DFT results

crystal, case, functional, average nearest-neighbor distance ⟨d_NN⟩ [Å], separation of the film's two opposite outermost atomic planes [Å], minimum distance between any two atoms [Å]
C14 Laves phase BaMg2, "(10-10) slab, 11.3 Å film", DFT (r2SCAN), 3.314, 9.701, 3.054